Calculated properties

Q: What does DFT (PBE) give for hafnium germanate (Pmmn) (remark: doubtful)?
A: The electron effective mass is 0.36 m_e.

Task: estimate the GFN1-xTB (tight binding) result for HfGeSi4N8 (R3m).
Answer: elastic constant C13 115.4 GPa, elastic constant C33 373.9 GPa and elastic constant C44 132.1 GPa

Q: What does DFT (PBEsol) give for Al3Ga3N4As2 (Amm2) (under 20 GPa pressure)?
A: The density of states within about 0.4 eV of the Fermi level is 0.192 states/eV per atom.

Q: What does DFT-LDA give for Ge2ZrTiO6 (P4mm)?
A: The calculated band gap is 1.49 eV.

Q: What does DFT-LDA give for ordered Sc0.6Al0.4N (Immm)?
A: The volume is 9.8 Å³/atom.

Task: estimate the DFT (PBEsol) result for ordered Sc0.75In0.25N (C2/m).
Answer: lattice constant a 20.95 Å, lattice constant b 3.200 Å, lattice constant c 5.539 Å, density 5.494 g/cm³, mean distance to the nearest neighbour 2.231 Å and β of the conventional cell 95.39 °

Q: What does r²SCAN+D3(BJ)-ATM give for GeSSe (P3m1)?
A: The shear modulus (Hill average) is 23.44 GPa, the Young's modulus (Hill average) is 58.18 GPa, the elastic constant C11 is 148.9 GPa, the elastic constant C12 is 42.62 GPa and the elastic constant C13 is 9.66 GPa.

Task: estimate the DFT (PBEsol) result for Cd3Al2Si3C2 (P-6m2) (at 3 GPa).
Answer: calculated band gap 0.00 eV